Simulation summary

Task: estimate the rev-vdW-DF2 result for NH2 adsorbed on NH-precovered Ir(111) with 7.8 NH per nm² (supercell area of 1.03 nm²).
Answer: net adsorbate charge (Bader partitioning of the electron density) -0.37 e, Δφ on adsorption 0.14 eV and highest harmonic wavenumber of the adsorbate 3385 cm-1

Task: estimate the rev-vdW-DF2 result for the cyclic adsorbate cyclo[C(CHC)CHCHCHCHCH] on a Mo(111) slab.
Answer: net adsorbate charge (Bader partitioning of the electron density) -1.59 e, work function change upon adsorption at one adsorbate per 1.2 nm² -0.43 eV and highest harmonic wavenumber of the adsorbate 3084 cm-1

Q: What does rev-vdW-DF2 give for SiHBr on the Si/Ti-terminated C54 TiSi2(131) surface (a < b < c setting) (remark: some starts fell apart, so it may be short-lived)?
A: The net adsorbate charge (Bader partitioning of the electron density) is -0.60 e, the work function change upon adsorption at one adsorbate per 1.11 nm² is 0.14 eV and the highest harmonic wavenumber of the adsorbate is 1498 cm-1.

Q: What does r2SCAN+rVV10 give for atomic O adsorbed on fluorinated rutile SnO2(110), with 4.7 terminal F and 4.7 bridging F per nm² (surface concentration 0.78E14 cm-2)?
A: The Bader net charge on the adsorbed molecule or its fragments is -0.53 e, the ΔE_vac on adsorption is 0.00 eV and the absolute Hirshfeld spin moment of the adsorbate is 0.00 μ_B.

Task: estimate the rev-vdW-DF2 result for atomic Ru adsorbed on Ru(0001) precovered with 23.6 B per nm² (1.02 nm² cell) (remark: the layer has a lower arrangement that the search missed; the search may have missed a lower arrangement of the layer).
Answer: net adsorbate charge (Bader partitioning of the electron density) 0.20 e, Δφ on adsorption -0.25 eV and highest harmonic wavenumber of the adsorbate 217 cm-1

Q: What does rev-vdW-DF2 give for the H2 adsorbate on the Al termination of θ-CuAl2(001) with an existing adlayer of 8.2 CH3 per nm² (supercell area of 1.46 nm²)?
A: The net adsorbate charge (Bader partitioning of the electron density) is 0.00 e, the Δφ on adsorption is 0.00 eV and the highest harmonic wavenumber of the adsorbate is 4284 cm-1.

Task: estimate the rev-vdW-DF2 result for Co(CH2CHCH2)(CO)3 on the Co/Si-terminated CoSi(100) surface at an initial Si adatom coverage of 14.1 nm⁻² (supercell area of 1.56 nm²).
Answer: net adsorbate charge (Bader partitioning of the electron density) -0.08 e, Δφ on adsorption 0.12 eV and highest harmonic wavenumber of the adsorbate 3121 cm-1

Task: estimate the r2SCAN+rVV10 result for GaMe3 adsorbed on fluorinated rutile TiO2(110), with 5.2 terminal F and 5.2 bridging F per nm² (not dissociated, surface concentration 0.87E14 cm-2) (remark: the gap nearly closes, so it's sensitive to the cell and method; the surface is metastable, as it has a lower form; at best metastable, as a reacted form is lower in r2SCAN+rVV10).
Answer: Bader net charge on the adsorbed molecule or its fragments 0.18 e and ΔE_vac on adsorption -0.51 eV

Q: What does r2SCAN+rVV10 give for AlCl3 on freestanding 1L-MoS2 (not dissociated, surface concentration 0.72E14 cm-2)?
A: The Bader net charge on the adsorbed molecule or its fragments is 0.02 e and the ΔE_vac on adsorption is 0.67 eV.

Q: What does r2SCAN+rVV10 give for Hf(OtBu)4 adsorbed on β-Si3N4(0001) with 6.0 NH2 and 6.0 NH per nm² (not dissociated, surface concentration 0.67E14 cm-2)?
A: The Bader net charge on the adsorbed molecule or its fragments is -0.02 e and the ΔE_vac on adsorption is -0.35 eV.

Q: What does rev-vdW-DF2 give for cyclo[CH2CH2CHCHCH] adsorbed on Sc/Si-terminated ScSi(010) (axes c < a < b)?
A: The net adsorbate charge (Bader partitioning of the electron density) is -0.77 e, the work function change upon adsorption at one adsorbate per 1.16 nm² is 0.17 eV and the highest harmonic wavenumber of the adsorbate is 3084 cm-1.

Task: estimate the r2SCAN+rVV10 result for Al(NMe2)3 adsorbed on bare cubic TaN(100), distorted (not dissociated, surface concentration 0.65E14 cm-2) (remark: the thin slab distorts; the surface is metastable, as it has a lower form).
Answer: Bader net charge on the adsorbed molecule or its fragments 0.11 e and ΔΦ -0.41 eV

Task: estimate the r2SCAN+rVV10 result for CO2 adsorbed on Si0.5Ge0.5(100)-(2×1), with one Cl on each dimer atom (coverage 0.82 per nm², intact) (remark: one random arrangement of the alloy).
Answer: Bader net charge on the adsorbed molecule or its fragments -0.01 e and ΔE_vac on adsorption -0.02 eV

Task: estimate the r2SCAN+rVV10 result for Sn(NMe2)4 adsorbed on α-cristobalite SiO2(101) with 4.9 Si-CH3 per nm² (coverage 0.61 per nm², intact) (remark: at best metastable, as a reacted form is lower in r2SCAN+rVV10).
Answer: Bader net charge on the adsorbed molecule or its fragments 0.02 e and ΔE_vac on adsorption -0.07 eV

Task: estimate the rev-vdW-DF2 result for cyclo[CH2CH2CH2CH2CH] adsorbed on Si-terminated hexagonal MoSi2(10-11).
Answer: net adsorbate charge (Bader partitioning of the electron density) -0.60 e, work function change upon adsorption at one adsorbate per 1.07 nm² -0.53 eV and highest harmonic wavenumber of the adsorbate 2999 cm-1

Q: What does r2SCAN+rVV10 give for NH3 on the hydroxylated (0001) face of alpha-phase Al2O3 bearing 15.3 bridging OH nm⁻² (not dissociated, surface concentration 0.73E14 cm-2)?
A: The Bader net charge on the adsorbed molecule or its fragments is 0.04 e and the ΔE_vac on adsorption is 0.15 eV.

Task: estimate the rev-vdW-DF2 result for atomic Rh adsorbed on Rh(111) precovered with 3.0 PF3 per nm² (supercell area of 1.01 nm²).
Answer: net adsorbate charge (Bader partitioning of the electron density) 0.12 e, Δφ on adsorption -0.29 eV and highest harmonic wavenumber of the adsorbate 191 cm-1

Task: estimate the r2SCAN+rVV10 result for adsorbed SiHCl3 on clean CoSi2(111) with a Si–Co–Si triple layer as the outermost layer (not dissociated, surface concentration 0.91E14 cm-2) (remark: at best metastable, as a reacted form is lower in r2SCAN+rVV10).
Answer: Bader net charge on the adsorbed molecule or its fragments -0.04 e and ΔΦ -0.34 eV

Q: What does r2SCAN+rVV10 give for EtOH adsorbed on bare W(110) (coverage 0.88 per nm², intact)?
A: The Bader net charge on the adsorbed molecule or its fragments is 0.00 e and the ΔΦ is -1.01 eV.

Task: estimate the r2SCAN+rVV10 result for O2 on the diamond (100) (2×1) reconstructed surface with each dimer atom capped by one H (not dissociated, surface concentration 0.99E14 cm-2).
Answer: Bader net charge on the adsorbed molecule or its fragments -0.02 e, ΔE_vac on adsorption 0.02 eV and absolute Hirshfeld spin moment of the adsorbate 1.98 μ_B

Task: estimate the r2SCAN+rVV10 result for WF6 adsorbed on bare MgO(100) (coverage 0.71 per nm², intact) (remark: a bond of the surface opens).
Answer: Bader net charge on the adsorbed molecule or its fragments -0.53 e and ΔE_vac on adsorption 0.98 eV

Task: estimate the r2SCAN+rVV10 result for AlMe2Cl adsorbed on bare monoclinic ZrO2(001) (not dissociated, surface concentration 0.93E14 cm-2) (remark: the surface is metastable, as it has a lower form; at best metastable, as a reacted form is lower in r2SCAN+rVV10; a bond of the surface opens).
Answer: Bader net charge on the adsorbed molecule or its fragments 0.12 e and ΔE_vac on adsorption 0.03 eV

Task: estimate the rev-vdW-DF2 result for Mo(HN(CH3)2)(NH2) adsorbed on Mo/N-terminated β-Mo2N(001).
Answer: net adsorbate charge (Bader partitioning of the electron density) 0.07 e, work function change upon adsorption at one adsorbate per 1.08 nm² -1.16 eV and highest harmonic wavenumber of the adsorbate 3393 cm-1

Task: estimate the rev-vdW-DF2 result for adsorbed B2 on Al-terminated RuAl(100).
Answer: net adsorbate charge (Bader partitioning of the electron density) -2.40 e, work function change upon adsorption at one adsorbate per 1.07 nm² 0.55 eV and highest harmonic wavenumber of the adsorbate 966 cm-1

Q: What does rev-vdW-DF2 give for Si2 adsorbed on Al/Co-terminated CoAl(110)?
A: The net adsorbate charge (Bader partitioning of the electron density) is -0.10 e, the work function change upon adsorption at one adsorbate per 0.91 nm² is 0.04 eV and the highest harmonic wavenumber of the adsorbate is 302 cm-1.

Q: What does rev-vdW-DF2 give for CHC on the Ni/Si-terminated NiSi(111) surface at an initial Si adatom coverage of 13.0 nm⁻² (supercell area of 1.16 nm²)?
A: The net adsorbate charge (Bader partitioning of the electron density) is -2.75 e, the Δφ on adsorption is -0.18 eV and the highest harmonic wavenumber of the adsorbate is 2990 cm-1.

Q: What does r2SCAN+rVV10 give for HCl adsorbed on bare Cu(100) (coverage 0.99 per nm², intact) (remark: at best metastable, as a reacted form is lower in r2SCAN+rVV10)?
A: The Bader net charge on the adsorbed molecule or its fragments is -0.02 e and the ΔΦ is -0.10 eV.

Task: estimate the r2SCAN+rVV10 result for SiCl4 on 1 ML Cl-capped Si(111) (one Cl atop each top Si) (not dissociated, surface concentration 0.87E14 cm-2).
Answer: Bader net charge on the adsorbed molecule or its fragments 0.01 e and ΔE_vac on adsorption 0.00 eV

Task: estimate the r2SCAN+rVV10 result for BuSH adsorbed on bare TiN(100) (not dissociated, surface concentration 0.86E14 cm-2).
Answer: Bader net charge on the adsorbed molecule or its fragments -0.04 e and ΔΦ -0.48 eV

Task: estimate the r2SCAN+rVV10 result for AlCl3 adsorbed on GaN(0001), with OH on three in four of the top Ga atoms and H2O on the rest (coverage 0.95 per nm², intact) (remark: the slab has an unscreened polarization field; the surface is metastable, as it has a lower form; a bond of the surface opens).
Answer: Bader net charge on the adsorbed molecule or its fragments 0.18 e and ΔE_vac on adsorption 1.81 eV

Task: estimate the r2SCAN+rVV10 result for Ru(EtCp)2 adsorbed on fluorinated monoclinic HfO2(-111), with 18.3 F per nm² (not dissociated, surface concentration 0.76E14 cm-2) (remark: the surface is metastable, as it has a lower form; a bond of the surface opens).
Answer: Bader net charge on the adsorbed molecule or its fragments 0.07 e and ΔE_vac on adsorption -0.26 eV

Task: estimate the rev-vdW-DF2 result for Zn(Me-amd) adsorbed on Ni(111) (Me-amd: N,N'-dimethylacetamidinate) (remark: some starts fell apart, so it may be short-lived).
Answer: net adsorbate charge (Bader partitioning of the electron density) 0.10 e, work function change upon adsorption at one adsorbate per 0.85 nm² -1.61 eV and highest harmonic wavenumber of the adsorbate 3067 cm-1